Calculated properties

[LDA] TlBaAs (11-20) (space group P3m1), 9.2 Å film (remark: doubtful: it includes the strain energy of another functional's geometry): surface energy = 0.58 J m⁻²
[PET-MAD-S 1.6 (machine-learned potential)] YAg8 (space group I4/mmm), (110) surface, 18.6 Å film: surface energy = 0.96 J m⁻²
[MACE-MPA-0 (machine-learned potential)] PdCrAs (001) (space group Pnma), 7.5 Å film: surface energy = 0.95 J m⁻²
[PBEsol] inverse trirutile V2WO6 (100), 9.3 Å film (remark: doubtful): surface energy = 0.95 J m⁻²
[r2SCAN] CuAgSb (100) (space group I4/mmm), 4.2 Å film: surface energy = 0.66 J m⁻²
[PET-OMAD-S (machine-learned potential)] Al3GaAs2Sb2 (11-20) (space group P3m1), 10.4 Å film: surface energy = 0.52 J m⁻²
[PET-OMAD-S (machine-learned potential)] Al2GaInP2Sb2 (010) (space group Cm), 4.1 Å film: surface energy = 0.48 J m⁻²
[BLYP] CaYCuTe3 (space group P21/m), (010) surface, 6.3 Å film (remark: doubtful: it includes the strain energy of another functional's geometry): surface energy = 0.54 J m⁻²